formula	space group	theory	result
tetragonal SrMg4Sn4	No. 123	r2SCAN meta-GGA	volume 26.1 Å³/atom
TlSbO3	Fd-3m	r2SCAN meta-GGA	density 8.32 g/cm³; energy above competing phases 74 meV/atom; cohesive energy 3.95 eV/atom
hexagonal Ag3Sn	No. 194	r2SCAN meta-GGA	bulk modulus 89 GPa
PbPo(BO3)2	R-3	HSE06 hybrid DFT	calculated least direct gap 4.55 eV